Simulation summary

Crystal  Symmetry  Theory  Energy relative to the composition-weighted average of HgMoIr$_{2}$ and HgMoNi$_{2}$ in their P4/mmm forms [meV per atom]
Hg$_{2}$Mo$_{2}$Ni$_{3}$Ir  No. 107  RPA@r²SCAN  -3.776